First-principles data

According to B3LYP-D4/C-PCM with no outer waters, [Mn(H3SiO4)(H2O)5]²⁺ in aqueous solution (octahedral, quintet, ligand bound by 1 O, protonated at O ×3; ligand, in any protonation state: silicate) has a bond length from Mn to the ligand's O of 1.796 Å, a shortest bond length from Mn to water of 1.987 Å and a longest bond length from Mn to water of 2.180 Å.